Calculated properties

HSE gives the (0001) face of hexagonal triiron silicide (space group P6$_{3}$/mmc) (6.1 Å thick layer) (remark: doubtful: it includes the strain energy of another functional's geometry) a surface energy of 1.57 J/m2.
r²SCAN predicts that copper replacing gold (5-fold site) in orthorhombic Sr$_{2}$Au$_{3}$Sn$_{4}$Ge (space group C222) (sublattice concentration 1/9) has a lattice constant a of 6.670 Å, a lattice constant b of 6.699 Å, a lattice constant c of 11.25 Å, a mean distance from the doped site to its 5 nearest neighbours of 2.646 Å and a change in volume per atom of -1.215 %.
HSE predicts that a neutral vacancy on the sodium sublattice (4-fold site) in orthorhombic Na$_{4}$AuCoO$_{5}$ (space group Cmcm) (44-site supercell) has a calculated widest gap near the Fermi level of 2.602 eV, a calculated gap between filled and empty levels of 0.259 eV, a net spin moment of the cell of 15 μB and a largest spin moment on one atom of 2.948 μB.
r²SCAN gives aluminum on a lattice site in hexagonal close-packed nickel (sublattice concentration 1/36) (remark: doubtful) a net spin moment of the cell of 22.23 μB.
MS2 gives the (001) face of tetragonal YScN$_{2}$ (space group I4$_{1}$/amd) (9.3 Å thick layer) (remark: doubtful: it includes the strain energy of another functional's geometry) a surface energy of 1.21 J/m2.
WC predicts that Sc substituting for Zn in ZnTe (space group F-43m) (1 in 16) has a net spin moment of the cell of 0.926 μB and a largest spin moment on one atom of 0.479 μB.
optB88-vdW predicts that La4SnSe3 (space group I4/mmm) has a density of states within about 0.4 eV of the Fermi level of 0.439 states/eV per atom.
TPSS gives arsenopyrite-type iridium pernitride (remark: doubtful: it includes the strain energy of another functional's geometry) an energy of formation of 0.50 eV/atom.
LDA gives stannite-type silver zinc tin sulfide an energy of formation of -0.44 eV/atom.
r²SCAN predicts that the (110) face of tetragonal MnFe$_{2}$CoNi$_{2}$ (space group P4mm) (6.9 Å thick layer) has a net moment of 2.14 μB/atom.
r²SCAN predicts that a neutral vacancy on the palladium sublattice (site 3 of 4) in tetragonal Ca$_{2}$Pd$_{9}$Bi (space group P4/mmm) (24-atom simulation cell, with respect to the elemental phases) has a defect formation energy of 1.22 eV.
r²SCAN predicts that the (110) face of tetragonal Ti$_{3}$TaRu$_{4}$ (space group P4/mmm) (8.7 Å thick layer) has a work function of 4.61 eV.